Simulation summary

trigonal calcium strontium arsenide CaSr2As2 (P-3m1, #164) by r2SCAN meta-GGA => calculated band gap 0.87 eV
CoPS (Pmn21) by r2SCAN meta-GGA => enthalpy of formation -0.63 eV per atom